Simulation summary

When rock-salt ZrP (r2SCAN-optimized geometry) is calculated with r2SCAN + SOC + Boltzmann transport with a constant relaxation time (remark: the same calculation in r2SCAN missed its lab check on Hall coefficients for a constant mean free path), the ordinary R_H (295 K, B → 0) is -2.06 ×10⁻¹⁰ m³/C.

When a slab model of the orthorhombic Pca21 ZrO2 (011) surface (free-standing, 8 cation layers) (polar axis ∥ c, adsorbate-free, P+ and P− faces refer to the as-cut slab) is calculated with LDA on r2SCAN+rVV10 geometries (remark: not checked against measurements; the film left that phase as it relaxed, and what it became depends on the search), the slab energy in excess of the bulk crystal divided by the total area of both surfaces is 1.439 J/m2, the energy above the bulk monoclinic (P21/c) polymorph is 464.7 meV per cation and the vacuum level step across the film (positive-polarization side minus negative-polarization side) is 0.00 eV.

We ran ωB97M-V//r2SCAN+rVV10 with a CCSD(T) cluster correction on the reaction SiCl2(g) + Cl* → SiCl3* (insertion in a surface bond) at a surface Si atom on (110) face of silicon capped with chlorine atoms (1.25 nm² surface cell) (remark: not checked against measurements; includes the strain of a crowded layer) and found that its E_ads before reaction (negative = bound) is -0.36 eV and its reaction energy from separated reactants to product is -0.92 eV.

When the reaction [C4H12NSi]* + Ru(chd)(CO)3 → [C4H12NSi]Ru(chd)(CO)2* + CO (Ru(chd)(CO)3 = tricarbonyl(1,3-cyclohexadiene)ruthenium) at a full inhibitor layer of bis(dimethylamino)dimethylsilane (bound by SiMe2(NMe2)2 + H* → SiC4H12N* + C2H7N; 2.1 per nm²) on non-crystalline SiO2 with 4.1 surface OH groups per square nanometer (1.45 nm² supercell) is calculated with ωB97M-V//r2SCAN+rVV10 (remark: not checked against measurements; one patch of a glass that a learned potential made; the separated products may be too high; the slab has a lower form), the energy of the separated products relative to the separated reactants is 0.40 eV.

We ran r2SCAN + T-matrix and Boltzmann transport on barium substituting for silicon (Ba_Si) in 3C-SiC (charge state +2, 4 unpaired electrons, free-carrier scattering neglected) (remark: this method missed its lab check on dopants that give free carriers; the defect's scattering is probably a little low; leaves out scattering by the defect's spin or reorientation; may not be converged in the phonon mesh; rough, as it's largely extrapolated to long waves) and found that its κ_lat(300 K) at a defect concentration of 1×10²¹ cm⁻³ is 47.7 W/(m K).

When a Ga atom (bonded to 4 O; 3.61 Å from the defect) at an O vacancy (charge 0; the missing O was bonded to 1 In and 2 Zn; nearest metals In at 2.0 Å, Zn at 2.2 Å, Zn at 2.6 Å, Ga at 3.1 Å and Ga at 3.3 Å) in low-density amorphous structure of InGaZnO4 at 4.75 grams per cubic centimetre is calculated with HSE06 on r2SCAN geometries (remark: such values missed their lab check; a learned potential made the glass; includes a lasting rearrangement of the glass), the ⁷¹Ga quadrupole coupling C_Q (eQV_zz/h) is 20.0 MHz.

We ran harmonic transition-state theory on rev-vdW-DF2 on SiHF2* dissociation to SiHF* + F* on Si-terminated IrSi(011) (cell axes ordered b < a < c) (remark: this method missed its lab check on barriers; the saddle has no imaginary mode on a rigid slab; the barrier may be far too high, as the path may not begin at the reactant's lowest pose) and found that its log10 of the forward rate constant in s⁻¹ at 200 °C is 8.8, its log10 of the forward rate constant in s⁻¹ at 300 °C is 9.5, its log10 of the forward rate constant in s⁻¹ at 400 °C is 9.9 and its log10 k_b (s⁻¹ per site, unit coverages) at 300 °C is 7.4.

We ran PBEsol ΔSCF on r2SCAN+rVV10 geometries on a Ta atom (in Cl4Ta; bonded to 4 Cl, and to 2 Ru of the surface) of the adsorbed product of the step TaCl5 → TaCl4* + Cl* on Ru(0001) (clean surface) (areal coverage of 0.99 per square nanometer) (remark: not checked against measurements; the product may have lower forms; less sure for a transition metal in a compound) and found that its E_B(Ta 4f7/2) + Φ(adsorbate-free surface) − E_B(Ta 4f7/2 of Ta bonded to 5 Cl in gas-phase TaCl5) is -4.20 eV.

When an isolated neutral V–Sb atom pair (state: lowest found, energy reference: free atoms) is calculated with scalar-relativistic LDA (remark: not checked against measurements), the interaction energy ΔE_int at 0.6 Å is 1052.2 eV, the interaction energy ΔE_int at 0.7 Å is 605.9 eV, the interaction energy ΔE_int at 0.8 Å is 374.0 eV, the interaction energy ΔE_int at 0.9 Å is 243.4 eV, the interaction energy ΔE_int at 1 Å is 161.5 eV and the interaction energy ΔE_int at 1.1 Å is 106.8 eV.

We ran scalar-relativistic r2SCAN on an isolated pair of neutral K and As atoms (lowest electronic state found, relative to the separate atoms) (remark: not checked against measurements) and found that its interaction energy ΔE_int at 1.8 Å is 4.762 eV, its interaction energy ΔE_int at 2 Å is 2.381 eV, its interaction energy ΔE_int at 2.2 Å is 0.810 eV, its interaction energy ΔE_int at 2.4 Å is -0.265 eV and its interaction energy ΔE_int at 2.6 Å is -0.789 eV.

We ran rev-vdW-DF2 on the reaction AlH(dmap)* → Al(dmap)* + H* on Al/Ni-terminated NiAl(110) (dmap: 1-dimethylamino-2-propoxide) (remark: this method puts whole depositions too far uphill) and found that its Δ_rE for separately adsorbed species is -0.01 eV.

We ran harmonic transition-state theory on RPBE//rev-vdW-DF2 on the elementary step CHNH2* → NH2* + CH* on θ-CuAl2(001) with Al termination and found that its log10 of the forward rate constant in s⁻¹ at 200 °C is 3.8, its log10 of the forward rate constant in s⁻¹ at 300 °C is 5.6, its log10 of the forward rate constant in s⁻¹ at 400 °C is 6.8 and its log10 k_b (s⁻¹ per site, unit coverages) at 300 °C is -3.0.